We ran r²SCAN on an O atom (bonded to 4 In at 2.14 to 2.21 Å) in a-In–Ga–Zn–O with cation ratio In:Ga:Zn = 2:1:1 (defect-free, melt-quenched sample 8) (remark: such values missed their lab check; a learned potential made the glass) and found that its electric quadrupole coupling constant C_Q of the O-17 nucleus is 1.29 MHz and its quadrupolar asymmetry parameter η_Q is 0.67.
We ran r2SCAN+rVV10 on the oxygen dangling bond (two aluminum neighbors) with added hydrogen close to the interface of amorphous Al₂O₃ on single-layer WSe₂ (1.3 Å into the a-Al₂O₃ from interface 1) (remark: one site in one model; the defect moves or rebonds away from this site; a lower structure may be missing; not checked against measurements) and found that its passivation ΔE referenced to molecular H₂, midgap Fermi level of single-layer WSe₂, negative if exothermic is -0.45 eV.
When a single O atom inserted into amorphous Ti₃₅Si₂₂N₄₃ (ensemble average over cells) is calculated with r2SCAN on a learned potential's geometries (remark: a learned potential made the glass; too high, as those sites weren't relaxed in DFT), the median excess energy of the other sites over the most stable one is 2.23 eV.
We ran PBE0-D3(BJ) on r2SCAN+rVV10 geometries on the reaction Al-N + H2 → Al-H + H-N of one molecule with one Al-N bond in vitreous Al₃O₃N (for cleavage of one typical Al–N bond of length 1.85 Å, Al center bound to 2 O and 2 N, departing N bound to 4 Al, angles at N of 85°, 107° and 125° to the bond) (remark: barely checked against measurements; a learned potential made the glass; other bonds change too; probably about 0.2 eV too low, to judge by coupled cluster on molecules; the search is unsure in glasses with a metal; includes the molecule's move from another atom, where it may react more easily; the attacked bond doesn't fully break) and found that its transition-state energy above the molecule's lowest state beside the bond is 1.16 eV.
We ran RPBE//rev-vdW-DF2 on Al(CH₃)₃* → Al(CH₃)₂* + CH₃* over RhAl(110) terminated by Al and Rh, CH₂CHCH₂ precoverage 3.0 nm⁻² (in-plane cell area 1.01 nm²) (remark: the barrier may be too high, as the path starts above the reactants' lowest state; the saddle has no imaginary mode on a rigid slab; the layer rearranges into a higher form than its reference, and a lower one may exist; the clean surface's value is doubtful) and found that its E_TS(covered) − E_TS(clean), both relative to the gas phase is 1.68 eV.
When a C atom (bonded to 3 H, and to Al of the surface) of intact adsorbed InMe3 on bare, unpassivated amorphous Al₂O₃ (surface concentration Γ = 0.90 nm⁻²) is calculated with r2SCAN ΔSCF on r2SCAN+rVV10 geometries (remark: not checked against measurements; one small patch, and a learned potential made the glass; partly dissociated, with a bond stretched by over 18%; at best metastable, as a reacted form is lower), the chemical shift ΔE_b of the C 1s core level relative to C with 3 H and one In as bonded neighbours in an isolated In(CH3)3 molecule is -0.06 eV, the initial-state part of the C 1s shift relative to C bonded to 3 H and In in gaseous InMe3 is 0.47 eV and the ΔE_FS(C 1s) relative to C bonded to 3 H and In in gaseous InMe3 is -0.53 eV.
When the reaction SiH3Cl* → SiH3* + Cl* on Co/Si-terminated CoSi(100) precovered with 8.5 Cl per nm² (1.17 nm² cell) is calculated with harmonic transition-state theory on RPBE//rev-vdW-DF2 (remark: the saddle has no imaginary mode on a rigid slab; the layer rearranges into a higher form than its reference, and a lower one may exist), the log₁₀ of the reaction probability per gas-surface collision at 300 °C, without blocking by the layer is -47.4.
When an O atom (bonded to 1 In, 1 Ga and 2 Zn; 2.85 Å from the defect) at an O vacancy (charge 0; the missing O was bonded to 2 In and 2 Zn; nearest metals In at 1.6 Å, In at 1.9 Å, Zn at 2.3 Å, Zn at 2.7 Å and Zn at 2.9 Å) in a-In–Ga–Zn–O with cation ratio In:Ga:Zn = 5:1:6 is calculated with HSE06 on r2SCAN geometries (remark: such values missed their lab check; a learned potential made the glass), the electric quadrupole coupling constant C_Q of the O-17 nucleus is -2.05 MHz.